Experiment gives GaN (F-43m) a band gap of 3.3 eV (cubic). At the LAK level, β-GaN shows a calculated energy band gap of 2.32 eV.
At the AM05 level, Si₈CGe₇ (C2, monoclinic) (biaxially strained by +0.75% in the (001) plane) (remark: doubtful: the gap is so narrow that the bands may be inverted) shows an average electron effective mass of 0.28 m_0.